Computed values

We ran r²SCAN+rVV10 on the Cr(110)–Al-ended V$_2$AlC(0001) interface and found that its work of separation is 3.97 J/m², its work of adhesion (at most twice the metal's surface energy) is 3.97 J/m², its contact angle is 74.5 degrees and its spacing is 2.28 Å.

We ran r²SCAN+rVV10 on GaP(110) [F-43m] on Si$_3$Ge(112) [P-4m2] [diamond structure (110)] and found that its work of separation is 2.68 J/m², its shortest distance across is 2.28 Å and its interface dipole is -0.107 eV.